First-principles data

tetragonal RhSr2H5 (I4mm)
functional: HSE
volume: 14 Å3/atom

orthorhombic MnCr5Ta6 (Immm)
functional: GGA-PBEsol
volume: 14 Å3/atom